amorphous SiO2 with 4.1×10¹⁴ OH/cm², reaction [C2H2N3]* + HfCl4 → Cl* + [C2H2N3]HfCl3 at a full inhibitor layer of 1,2,4-triazole (bound by triazole + OH* → C2H2N3* + H2O; 3.4 per nm²), 1.45 nm² cell by r2SCAN+rVV10 (remark: not checked against measurements; an unconfirmed saddle; one patch of a glass that a learned potential made; the slab has a lower form) => apparent activation energy relative to the separated reactants 0.31 eV, transition-state energy relative to the adsorbed state 1.90 eV
clean (0001) facet of Ru, reaction [C5H6O2]H* + Ru(EtCp)(dmpd) → [C5H6O2]Ru(EtCp)* + Hdmpd (Ru(EtCp)(dmpd) = (2,4-dimethylpentadienyl)(ethylcyclopentadienyl)ruthenium) at a full inhibitor layer of acetylacetone (enol) (bound by Hacac → C5H7O2* + ½ H2; 2.5 per nm²), less one molecule per cell,, 1.57 nm² cell by rev-vdW-DF2//r2SCAN+rVV10 (remark: not checked against measurements) => apparent activation energy relative to the separated reactants 1.43 eV, transition-state energy relative to the adsorbed state 2.31 eV, energy change of reaction from isolated reactants to adsorbed products 0.57 eV, reaction energy from the separated reactants to the separated products 1.87 eV
amorphous Si3N4 with 4.3×10¹⁴ cm⁻² NH2 and 4.3×10¹⁴ cm⁻² NH, reaction N-H* + MoO2(acac)2 → N-MoO2(acac)* + Hacac (MoO2(acac)2 = bis(acetylacetonato)dioxomolybdenum) at a full inhibitor layer of acetic acid (bound by AcOH + NH2* → C2H3O2* + NH3; 4.3 per nm²), less one molecule per cell,, 1.16 nm² cell by HSE06-D3(BJ)//r2SCAN+rVV10 (remark: not checked against measurements; its edge-sharing tetrahedra may be unusually reactive; one patch of a glass that a learned potential made; the slab has a lower form) => apparent activation energy relative to the separated reactants 0.46 eV, TS energy on the inhibited surface relative to that on the uninhibited surface, each at its best site 1.16 eV, energy change of reaction from isolated reactants to adsorbed products -0.82 eV, reaction energy from the separated reactants to the separated products -0.26 eV
clean (110) facet of Mo, reaction MoCl5 → MoCl4* + Cl* at a full inhibitor layer of acetic acid (bound by AcOH → C2H3O* + O* + ½ H2; 3.9 per nm²), 1.54 nm² cell by r2SCAN+rVV10 (remark: not checked against measurements; from a constrained structure, not a true saddle) => apparent activation energy relative to the separated reactants -2.64 eV
amorphous HfO2 with 6.7×10¹⁴ OH/cm², reaction Hf(NMe2)4 → HfC8H24N4(H)* (in which the surface's O-H bond parts, with what it took from the surface in brackets; Hf(NMe2)4 = tetrakis(dimethylamido)hafnium) at a full inhibitor layer of 1,2,4-triazole (bound by triazole + OH* → C2H2N3* + H2O; 4.2 per nm²), 1.19 nm² cell by optB88-vdW//r2SCAN+rVV10 (remark: not checked against measurements; one patch of a glass that a learned potential made) => apparent activation energy relative to the separated reactants -0.99 eV, transition-state energy relative to the adsorbed state 0.51 eV, TS energy on the inhibited surface relative to that on the uninhibited surface, each at its best site 1.29 eV, energy change of reaction from isolated reactants to adsorbed products -2.30 eV
amorphous Al2O3 with 7.2×10¹⁴ OH/cm², reaction Mo(MeCp)(CO)2(NO) → Mo(MeCp)(CO)(NO)* + CO (Mo(MeCp)(CO)2(NO) = dicarbonyl(methylcyclopentadienyl)(nitrosyl)molybdenum) at a full inhibitor layer of acetylacetone (enol) (bound by Hacac + OH* → C5H7O2* + H2O; 3.6 per nm²), less one molecule per cell,, 1.11 nm² cell by r2SCAN+rVV10 (remark: not checked against measurements; one patch of a glass that a learned potential made; the slab has a lower form) => apparent activation energy relative to the separated reactants 1.41 eV, transition-state energy relative to the adsorbed state 2.08 eV, TS energy on the inhibited surface relative to that on the uninhibited surface, each at its best site 1.31 eV, energy change of reaction from isolated reactants to adsorbed products 1.22 eV, reaction energy from the separated reactants to the separated products 1.37 eV
bare TiN(100), reaction [C2H3O2]* + Ru(C6H6)(chd) → [C2H3O2]Ru(C6H6)* + chd (Ru(C6H6)(chd) = (benzene)(1,3-cyclohexadiene)ruthenium) at a full inhibitor layer of acetic acid (bound by AcOH → C2H3O2* + ½ H2; 5.6 per nm²), less one molecule per cell,, 1.78 nm² cell by rev-vdW-DF2//r2SCAN+rVV10 (remark: not checked against measurements; from a constrained structure, not a true saddle; its electronic state is in doubt) => apparent activation energy relative to the separated reactants 3.33 eV, transition-state energy relative to the adsorbed state 4.22 eV
clean (110) facet of W, reaction [C4H7O]* + MoO2Cl2 → Cl* + [C4H7O]MoO2Cl* at a full inhibitor layer of butanal (bound by butanal → C4H7O* + ½ H2; 4.0 per nm²), 1.48 nm² cell by rev-vdW-DF2//r2SCAN+rVV10 (remark: not checked against measurements; a higher saddle may lie on the way) => apparent activation energy relative to the separated reactants -0.10 eV, transition-state energy relative to the adsorbed state 1.00 eV
non-crystalline SiC hydrogenated to 42 at.% H (cell formula Si40C44H60), reaction Si-Si + H2O → Si-OH + H-Si of one molecule with one Si-Si bond, lowest found in a search over such bonds by rev-vdW-DF2 on r2SCAN+rVV10 geometries (remark: barely checked against measurements; the glass is a bond-switching model; probably about 0.2 eV too low, to judge by coupled cluster on molecules) => transition-state energy relative to the gas-phase molecule and pristine glass 1.30 eV
bare Cu(111), reaction SiH3(NiPr2) → C6H16NSi* + H* (by C-H scission; SiH3(NiPr2) = (diisopropylamino)silane) at a full inhibitor layer of butanethiol (bound by BuSH → C4H9S* + ½ H2; 6.1 per nm²), 1.48 nm² cell by rev-vdW-DF2//r2SCAN+rVV10 (remark: not checked against measurements; a surface atom is drawn up, over an unknown barrier; from a constrained structure, not a true saddle) => apparent activation energy relative to the separated reactants 4.63 eV, transition-state energy relative to the adsorbed state 4.98 eV, TS energy on the inhibited surface relative to that on the uninhibited surface, each at its best site 4.29 eV
amorphous TiO2 with 4.1 OH per nm², reaction O-[C4H12NSi]* + Hf(NMe2)4 → O-Hf(NMe2)3* + [C4H12NSi]NMe2* (Hf(NMe2)4 = tetrakis(dimethylamido)hafnium) at a full inhibitor layer of bis(dimethylamino)dimethylsilane (bound by SiMe2(NMe2)2 + H* → SiC4H12N* + C2H7N; 2.0 per nm²), less one molecule per cell,, 1.46 nm² cell by optB88-vdW//r2SCAN+rVV10 (remark: not checked against measurements; from a constrained structure, not a true saddle; one patch of a glass that a learned potential made; the true top may be higher) => apparent activation energy relative to the separated reactants -0.35 eV, transition-state energy relative to the adsorbed state 1.74 eV